Computed values

With r2SCAN+rVV10, we obtain for a rearranged form of bare β-Si₃N₄(0001), after replacing 2 N by 3 O at 5.3 places per nm² (1.50 nm² cell) (remark: a rebuilt layer, which a real surface needn't reach; the slab may be too thin) a change in vacuum level on surface modification, aligned to the potential in the slab interior of 0.30 eV.
Calculations on GaN(101̄0) passivated by one OH on each outermost Ga and one H on each outermost N, after replacing 1.0 OH per nm² by F (0.99 nm² cell) with rev-vdW-DF2//r2SCAN+rVV10 yield a change in vacuum level on surface modification, aligned to the potential in the slab interior of 0.22 eV.
Calculations on HCl-treated TiO₂ anatase (001) (bare before treatment, 7.0 HCl/nm² adsorbed) (1.28 nm² cell) with rev-vdW-DF2//r2SCAN+rVV10 (remark: a rebuilt layer, which a real surface needn't reach; the starting surface has a lower form) yield a change in vacuum level on surface modification, aligned to the potential in the slab interior of 0.77 eV.
With RPBE//r2SCAN+rVV10, we obtain for initially clean Si(111)-(2×2) adatom–rest-atom surface after adsorption of 3.9 Cl atoms per nm² (1.53 nm² cell) (remark: r2SCAN+rVV10 missed its lab check on level shifts) a change in vacuum level on surface modification, aligned to the potential in the slab interior of 0.51 eV.